DFT results

[DFT (PBEsol)] tetragonal ordered Mg₀.₂Cd₀.₈O (#87) (remark: without LO-TO splitting): highest zone-center phonon frequency = 421 cm⁻¹
[MACE-MPA-0 (machine-learned potential)] tetragonal Sr₂AlBiO₆ (#87) (remark: without LO-TO splitting): highest zone-center phonon frequency = 633 cm⁻¹
[DFT (PBEsol)] cubic MgHfCuZn (#216) (remark: without LO-TO splitting): highest zone-center phonon frequency = 271 cm⁻¹
[MACE-MPA-0 (machine-learned potential)] rhombohedral Mg₃Au₂Ag₂ (#166) (remark: without LO-TO splitting): highest zone-center phonon frequency = 234 cm⁻¹
[PET-OMat-S (machine-learned potential)] orthorhombic Ag₂SnSe₃ (#44) (remark: without LO-TO splitting): highest zone-center phonon frequency = 222 cm⁻¹
[PET-OMAD-S+D3(BJ) (machine-learned potential)] rhombohedral InAl₂B₂As₅ (#160) (remark: without LO-TO splitting): highest zone-center phonon frequency = 634 cm⁻¹
[PET-OMat-S (machine-learned potential)] tetragonal MgGa₂GeN₄ (#121) (remark: without LO-TO splitting): highest zone-center phonon frequency = 679 cm⁻¹
[SevenNet-0 (machine-learned potential)] hexagonal La₃Co₃Sb (#176) (remark: without LO-TO splitting): highest zone-center phonon frequency = 251 cm⁻¹
[DFT (PBEsol)] MgBeSn2As4 (I-4) (remark: without LO-TO splitting): highest zone-center phonon frequency = 496 cm⁻¹
[MACE-MPA-0 (machine-learned potential)] RhNiCu4 (P4/mmm) (remark: without LO-TO splitting): highest zone-center phonon frequency = 243 cm⁻¹
[DFT (PBEsol)] rhombohedral Co₂Sb₃ (#167) (remark: without LO-TO splitting): highest zone-center phonon frequency = 258 cm⁻¹
[DFT (PBEsol)] tetragonal Y₃PdAg₂ (#123) (remark: without LO-TO splitting): highest zone-center phonon frequency = 165 cm⁻¹
[DFT (PBEsol)] hexagonal La₃RuIn (#194) (remark: without LO-TO splitting): highest zone-center phonon frequency = 168 cm⁻¹
[MACE-MPA-0 (machine-learned potential)] rhombohedral BaAu₆Ge (#166) (remark: without LO-TO splitting): highest zone-center phonon frequency = 200 cm⁻¹
[PET-OMAD-S (machine-learned potential)] orthorhombic Pt₅AgZn₆ (#65) (remark: without LO-TO splitting): highest zone-center phonon frequency = 211 cm⁻¹
[PET-MAD-S 1.6 (machine-learned potential)] hexagonal BaPdP (#187) (remark: without LO-TO splitting): highest zone-center phonon frequency = 252 cm⁻¹